Computed values

[transition-state theory on HSE06-D3(BJ)//r2SCAN+rVV10] a-Si3N4 slab terminated by NH2 (4.3 nm⁻²) and NH (4.3 nm⁻²), methoxo(methyl)bis(methylcyclopentadienyl)hafnium adsorbed on a full inhibitor layer of acetic acid (bound by AcOH + NH2* → C2H3O2* + NH3; 4.3 per nm²), less one molecule per cell,, 1.16 nm² periodic slab model (remark: not checked against measurements; one patch of a glass that a learned potential made; the slab has a lower form; with estimated vibrations): Arrhenius parameter Ea of molecular desorption at 250 °C = 1.00 eV, log10 k_des (k_des in s⁻¹) for desorption of the intact molecule at 150 °C = 6.9, log10 k_des (k_des in s⁻¹) for desorption of the intact molecule at 250 °C = 9.2, log10 k_des (k_des in s⁻¹) for desorption of the intact molecule at 350 °C = 10.7